According to r2SCAN+rVV10, the reaction [C5H9O2]* + Ru(EtCp)2 → EtCp* + [C5H9O2]Ru(EtCp) (Ru(EtCp)2 = bis(ethylcyclopentadienyl)ruthenium) at a full inhibitor layer of pivalic acid (bound by tBuCOOH + OH* → C5H9O2* + H2O; 0.7 per nm²) on SiOCH model surface of methylated a-SiO2 (2.8 Si-CH3/nm², 1.4 OH/nm²) (cell footprint 1.45 nm²) (remark: not checked against measurements; a higher saddle may lie on the way; from a constrained structure, not a true saddle; one patch of a glass that a learned potential made; the slab may have a lower form) has an E_TS − E(separated reactants) of 3.57 eV and an activation barrier relative to the adsorbed state of 4.31 eV.
According to r2SCAN+rVV10, an unsupported (011) nanosheet comprising 8 cationic layers of m-Hf0.5Zr0.5O2 (P21/c) (alternating Hf and Zr planes, 2×1 supercell, clean surfaces) (remark: this method missed its lab check) has a cation interlayer relaxation Δd_1,2 vs. bulk (counted from the surface inward, top and bottom averaged) of -17.4 %, a cation interlayer relaxation Δd_2,3 vs. bulk (counted from the surface inward, top and bottom averaged) of 6.1 %, a cation interlayer relaxation Δd_3,4 vs. bulk (counted from the surface inward, top and bottom averaged) of -3.5 % and a cation interlayer relaxation Δd_4,5 vs. bulk (counted from the surface inward, top and bottom averaged) of 1.7 %.
According to LAK with a full core hole on r2SCAN geometries, an O atom (neighbours In at 2.13 Å (which has 6 O), In at 2.15 Å (6 O), In at 2.16 Å (6 O), Zn at 2.28 Å (3 O); 3.62 Å from the defect) at an O vacancy (charge 0; the missing O was bonded to 1 In and 3 Zn; nearest metals Zn at 1.7 Å, Zn at 1.9 Å, In at 2.2 Å, Zn at 2.4 Å and Zn at 3.1 Å) in amorphous In-Zn oxide (In:Zn = 1:3) (1 eV broadening, energy scale calibrated to ZnO's measured peak) (remark: not checked against measurements; a learned potential made the glass; it may ionize in a larger cell) has an absolute height of the 1st of 3 peaks in the oxygen K-edge absorption spectrum of 1.02 Mb, a cross section at the 2nd of 3 maxima in the O K-edge NEXAFS of 0.79 Mb and an O K-edge XANES intensity at the top of peak 3 of 3 (as a cross section) of 0.35 Mb.
According to r2SCAN+rVV10 on rescaled r2SCAN geometries, interstitial Cl in Mo (space group Im-3m) (another low site, Cl next to 6 Mo, 1.58 Å from the nearest ideal Mo site) (remark: not checked against measurements) has an energy above the r2SCAN ground-state configuration (Cl coordinated by 4 Mo, ZPE not included) of 0.12 eV.
At the rev-vdW-DF2 level, Ti(N(CH3)2)2(NH)Cl2 adsorbed on N/Ti-terminated TiN(100) shows a longest Ti-Cl bond length in the adsorbate of 2.58 angstrom.
According to r2SCAN-D4/SMD//B3LYP-D4 with no outer waters, the aqueous equilibrium [WO4]²⁻ + H3PO4 + H2O ⇌ [WO2(HPO4)(OH)2(H2O)]²⁻ (ligand, in any protonation state: phosphate) (remark: not checked against measurements, and ωB97M-V/SMD's mean absolute error on binding constants is 8.1 log units) has a log10 equilibrium constant (25 °C) of 10.0.
According to r2SCAN+rVV10, SiMeCl3 adsorbed on hydroxylated monoclinic ZrO2(-111), with 4.5 bridging OH per nm² (coverage 0.75 per nm², intact) (remark: partly dissociated, with a bond stretched by over 18%; at best metastable, as a reacted form is lower in r2SCAN+rVV10; a bond of the surface opens) has a shortest Cl_ads–Zr_surf bond distance of 2.61 angstrom, a shortest Si_ads–O_surf bond distance of 1.70 angstrom, an O-H(surf)···Cl hydrogen bond length (shortest, H···Cl) of 2.09 angstrom, a largest adsorption-induced change in Si-Cl bond length of 0.479 angstrom, a largest adsorption-induced change in Si-C bond length of 0.049 angstrom and a largest adsorption-induced change in C-H bond length of -0.005 angstrom.
At the HSE06 ΔSCF level, the mean line of the regular C atoms inside the 3C-SiC in a stack of SiO2 on 3C-SiC(001) (remark: one small model of the interface) shows a core-level C 1s binding energy (from the valence band maximum of 3C-SiC, calibrated to one measured line) of 281.45 eV.
According to r2SCAN meta-GGA, a freestanding 0.68-nm-thick (110)-oriented thin film of Ir (space group No. 225) (5 atomic planes, ordered array of 9.5 N adatoms per nm² on the upper surface, at 300 K, current flow in the [001] direction) (remark: not checked against measurements; the adsorbed layer is unstable against desorbing as molecules; for the clean film: magnetic here, unlike the bulk, perhaps spuriously; for the clean film: functionals differ widely on its moments) has a fraction of the adsorbate-free film's ballistic conductance along the same lattice direction of 0.722.
According to r2SCAN+rVV10, the monoclinic P21/c phase of ZrO2 with 6.25 cat.% Sc, a compensating O-vacancy site fraction of 1.56% and an uncompensated one of 1.56% (0 GPa, Zr30Sc2O62 quasirandom supercell, single configuration) has an effective coordination of Sc atoms of 6.3, a d_mean(Sc), bond length of 2.131 angstrom, an effective coordination of Zr atoms of 6.5, a d_mean(Zr), bond length of 2.137 angstrom, an effective coordination of O atoms of 3.4 and a d_mean(O), bond length of 2.138 angstrom.
According to B2GP-PLYP-D3(BJ)//ωB97X-D3(BJ), the gas-phase ion-pair formation e⁻ + CF2=C=CF2 → C3F3⁺ + F⁻ + e⁻ (parent molecule: tetrafluoroallene) (remark: not checked against measurements) has an E_th (thermochemical, 0 K) of 9.65 eV.
At the r2SCAN meta-GGA level, an excess Sb atom in non-crystalline Ta36Si14N50 (seeded in the largest open-volume sites and relaxed, site-averaged) (remark: this method missed its lab check; a learned potential made the glass; the glass settled further at some sites; other atoms move most in some hops; single hops understate the barrier to diffusion) shows a min E_m (single hop) of 1.89 eV and an E_sol(TS) of the lowest-barrier hop, ref. bulk Sb of 4.17 eV.
At the RPBE on rescaled PBEsol geometries level, the (3 2 -1) surface of W (space group Im-3m) (unreconstructed, vicinal to (110)) (remark: not checked against measurements) shows a work function Φ of 4.3 eV.
At the HSE06 on r2SCAN geometries level, a Zn atom (bonded to 5 O; 3.55 Å from the defect) at interstitial H (charge +1; as a hydroxyl; nearest metals Ga at 2.3 Å, In at 2.5 Å, Ga at 2.5 Å, Zn at 2.6 Å and Ga at 2.7 Å) in amorphous InGaZnO4 generated with a cooling rate of 270 K/ps (remark: such values missed their lab check; a learned potential made the glass; the sign means little, as η is near 1) shows a C_Q (e²qQ/h) of ⁶⁷Zn of -19.4 MHz.
At the rev-vdW-DF2 level, the sublimation Ga2(C6H14NO)2(Me)4(s) → Ga2(C6H14NO)2(Me)4(g) (C6H14NO has SMILES CNCC(C)(C)C[O-]) (molecular solid, space group: P21/c, formula units per primitive cell: 2, packing: hypothetical, from the Al analog) (remark: this method missed its lab check on differences between like compounds; this functional's sublimation energies depend on the pseudopotentials) shows an electronic sublimation energy (no vibrational corrections) of 135.8 kJ/mol, a Δ_subH at 298 K (approximated by static Δ_subE − 2RT) of 130.8 kJ/mol, a static sublimation energy without molecular relaxation of 142.7 kJ/mol and a conformational energy change from the in-crystal to the relaxed gas-phase geometry of -6.9 kJ/mol.
At the HSE06 hybrid DFT level, a N dopant on an O site in m-HfO2 (at the 4e position, surrounded by 3 hafnium and 1 oxygen atoms averaging 2.19 Å away) (remark: the host's gap may be too narrow; not checked against measurements) shows a (+4/+3) transition level above the valence band of 1.18 eV, a (+4/+3) transition level below the conduction band of 4.50 eV, a (0/−1) acceptor level above the valence band of 2.15 eV and a (0/−1) acceptor level below the conduction band of 3.54 eV.
At the ωB97M-V/SMD//B3LYP-D4 with 12 explicit outer waters plus a DLPNO-CCSD(T) correction found without them level, the aqueous equilibrium [Sn(H2O)5]²⁺ + C3H3N2⁻ ⇌ [Sn(C3H4N2)(OH)(H2O)2]⁺ + 2 H2O (ligand, in any protonation state: pyrazole) (remark: the same calculation in ωB97M-V/SMD missed its lab check; the method's mean absolute error on like measurements is 2.3 log units) shows a log K for binding at 25 °C of 13.3.
At the r2SCAN meta-GGA level, an interstitial N atom in Al3Ru2 (space group No. 139) (energetically preferred site, N with 2 Al and 4 Ru neighbors) shows a minimum N-Al distance of 1.85 angstrom, a minimum N-Ru distance of 2.15 angstrom and a d(N–nearest ideal Al site) of 1.54 angstrom.
At the HSE06 on r2SCAN+rVV10 geometries level, polar o-Hf0.5Zr0.5O2 with 6.25% of the cations replaced by Ge ((111) layer under equibiaxial strain of +1%, one Hf15Zr15Ge2O64 special quasi-random cell, domain-wall-free polarization reversal through the tetragonal phase) (remark: not checked against measurements; the tetragonal structure is distorted) shows a ferroelectric switching energy barrier of 28.0 meV per formula unit.
According to r2SCAN meta-GGA, a Zn atom (bonded to 4 O; 2.12 Å from the defect) at an O vacancy (charge +2; the missing O was bonded to 2 In, 1 Ga and 1 Zn; nearest metals Ga at 1.7 Å, Zn at 2.1 Å, In at 2.4 Å, In at 2.5 Å and In at 3.5 Å) in amorphous oxide with a metal composition of In:Ga:Zn = 2:3:1 (remark: not checked against measurements; a learned potential made the glass; includes a lasting rearrangement of the glass; without the cell's charged background, about 0.2 eV higher per unit of positive charge; with the core hole its sign may differ) has a Zn 1s XPS binding energy shift (initial-state approximation) referenced to the mean of all Zn sites in the defect-free film of 0.25 eV and an initial-state Zn 1s core-level shift (CLS) from the same atom's binding energy in the pristine structure of -0.03 eV.
At the r2SCAN-D4//ωB97X-D3(BJ) level, the gas-phase reaction Hf(CH3O)3Cp + Si(OH)(NH2)3 → Hf(OSi(NH2)3)(CH3O)3 + CpH (second reactant: a molecular model of a silanol on nitride; surface modeled: silicon nitride) (remark: not checked against measurements; the new group bends back onto the metal, which a surface may not allow) shows a H(products) − H(reactants) at 298 K of -23.2 kJ/mol.
At the RPBE//r2SCAN+rVV10 level, the etch step *CuCl + *Cl → CuCl2(g) (the Cu is an adatom, and takes Cl from the terrace) on Cu(100) with its terrace covered by 3.9 Cl per nm² (simulation cell with a 1.01 nm² cross-section parallel to the surface) (remark: not checked against measurements; the open-shell product is less sure) shows a reaction energy to the separated products of 1.84 eV and a product desorption energy of 2.12 eV.
According to HSE06 ΔSCF on r2SCAN+rVV10 geometries, an O atom (bonded to Re; one of 3 alike) of gaseous methyltrioxorhenium (ReO3Me) (isolated molecule) (remark: its lab check passed, but lacked some of these elements) has an O 1s BE (vs. E_vac, one-point calibration to experiment) of 538.31 eV and a ΔE_B(O 1s) relative to O bound to 2 H in H2O(g) of -1.59 eV.
According to HSE06 hybrid DFT, Al on a lattice site in cubic diamond (C) (charge 0, spin 1/2, about C3v symmetry, nucleus: C with 4 C at 1.52 to 1.56 Å, 4.17 Å from the atom with the most spin, mean of 3 alike) has a principal ¹³C hyperfine coupling constant of smallest magnitude of -1.02 MHz, an A(¹³C) principal value (second largest in magnitude) of -1.17 MHz, a principal ¹³C hyperfine coupling constant of largest magnitude of 4.90 MHz and a core-polarization correction to the ¹³C Fermi-contact hyperfine coupling of -1.98 MHz.
According to scalar-relativistic LDA, a pair of neutral Ti and As atoms in vacuum (lowest electronic state found, relative to the separated-atom limit) (remark: not checked against measurements) has a potential energy of interaction with the atoms 1.2 Å apart of 40.54 eV, a potential energy of interaction with the atoms 1.3 Å apart of 25.35 eV, a potential energy of interaction with the atoms 1.4 Å apart of 15.01 eV, a potential energy of interaction with the atoms 1.5 Å apart of 8.273 eV, a potential energy of interaction with the atoms 1.6 Å apart of 3.377 eV and a potential energy of interaction with the atoms 1.8 Å apart of -1.982 eV.
At the ωB97M-V//PBE0-D3(BJ) level, the gas-phase reaction RuO → Ru + O (remark: not checked against measurements; spin-orbit coupling is treated only roughly) shows a BDE at 298 K of 448.6 kJ/mol, a reaction Gibbs free energy at 298 K and 1 bar of 416 kJ/mol, a reaction Gibbs free energy at 500 K and 1 bar of 393 kJ/mol and a reaction Gibbs free energy at 700 K and 1 bar of 370 kJ/mol.
According to ωB97M-V//ωB97X-D3(BJ), gaseous Nb(O)Me (name: methyloxoniobium) (remark: not checked against measurements; a ground state's spin is unsure) has an electron affinity (adiabatic) of 0.99 eV and an anion VDE of 1.12 eV.
At the HSE06 (partly with r2SCAN force constants) + T-matrix and Boltzmann transport level, a P dopant on a C site in 4H-SiC (polytype 4H, cubic (k) C site, charge state +1, N_def = 1E20 cm^-3, direction-averaged, carrier scattering of phonons omitted) (remark: the same calculation in r2SCAN missed its lab check on dopants that give free carriers) shows a κ_L (300 K, defect mass perturbation only) of 379 W/mK.
According to optB88-vdW//rev-vdW-DF2, the reaction CHNH* → HCN* + H* on Si-terminated PtSi(011) (axes b < a < c) (remark: the same calculation in rev-vdW-DF2 missed its lab check) has an E_a from the adsorbed reactant of 1.36 eV.
According to RPBE//rev-vdW-DF2, the reaction SiCl2F2* → SiClF2* + Cl* on Si-terminated MnP-type RhSi(011) (axes b < a < c) has a transition-state level on the energy profile, with the gas-phase reactant as zero of 1.25 eV.
At the rev-vdW-DF2 level, the reaction Ru(dmpd)2(g) + 7 HCHO(g) → Ru(s) + 7 C2H2(g) + 7 CO(g) + 11 H2(g) (dmpd: 2,4-dimethylpentadienyl) (remark: this method missed its lab check, putting depositions too far uphill) shows a reaction energy from total electronic energies of 20.39 eV, a reaction Gibbs energy at 200 °C with all gaseous species at partial pressures of 1 bar of 6.20 eV, a reaction Gibbs energy at 300 °C with all gaseous species at partial pressures of 1 bar of 3.79 eV and a reaction Gibbs energy at 400 °C with all gaseous species at partial pressures of 1 bar of 1.36 eV.
According to LAK on r2SCAN geometries, an O atom (bonded to 3 In and 1 Zn; 3.79 Å from the defect) at interstitial H (charge -1; as a hydroxyl; nearest metals Ga at 2.4 Å, In at 2.4 Å, Zn at 2.6 Å, In at 2.8 Å and In at 3.1 Å) in amorphous In-Ga-Zn oxide (In:Ga:Zn = 10:1:1) (remark: such values missed their lab check; a learned potential made the glass; metals trap two of the electrons, and in HSE06 such forms are almost never as stable as charge +1; includes a lasting rearrangement of the glass) has an electric quadrupole coupling constant C_Q of the O-17 nucleus of -0.87 MHz.